Computed values

| compound | case | method | mean bond length from Sb to the ligand's alcohol O [Å] | mean bond length from Sb to the ligand's carboxyl O [Å] | mean bond length from Sb to hydroxide [Å] | number of hydrogen bonds donated to the outer waters | number of hydrogen bonds accepted from the outer waters |
|---|---|---|---|---|---|---|---|
| aqueous [Sb(C4H4O6)(OH)4]⁻ | octahedral, singlet, ligand bound by 1 alcohol O and 1 carboxyl O, protonated at alcohol O and carboxyl O; ligand, in any protonation state: L-tartrate | B3LYP-D4/C-PCM with 12 explicit outer waters | 2.012 | 2.144 | 1.997 | 5 | 8 |